Simulation summary

Co₂RhRu (space group P3m1, No. 156), (0001) in-plane biaxial strain of +0.75% by DFT-PBEsol -> unit-cell edge length a 2.638 angstrom, length of lattice vector c 8.128 angstrom, theoretical density 10.91 g/cm^3, average nearest-neighbour interatomic distance 2.483 angstrom, shortest Co–X distance (X in the first shell) 2.422 angstrom, distance from Co to its farthest first-shell neighbor 2.638 angstrom
V2MnFe (space group P4/mmm) by DFT-PBE -> unit-cell edge length a 2.879 angstrom, length of lattice vector c 5.718 angstrom, theoretical density 7.454 g/cm^3, average nearest-neighbour interatomic distance 2.484 angstrom
Nb₃O₈W (space group Cmmm, No. 65), (100) in-plane biaxial strain of +0.75% by DFT-r2SCAN -> unit-cell edge length a 6.971 angstrom, lattice constant b 7.078 angstrom, length of lattice vector c 5.734 angstrom, theoretical density 6.932 g/cm^3, average nearest-neighbour interatomic distance 2.004 angstrom, shortest O–X distance (X in the first shell) 1.921 angstrom
HfGeSi2O8 (space group Imm2), +1% biaxial strain in the (001) plane by DFT-PBEsol -> unit-cell edge length a 6.228 angstrom, lattice constant b 6.459 angstrom, length of lattice vector c 5.773 angstrom, theoretical density 6.224 g/cm^3, average nearest-neighbour interatomic distance 1.816 angstrom, shortest Si–X distance (X in the first shell) 1.754 angstrom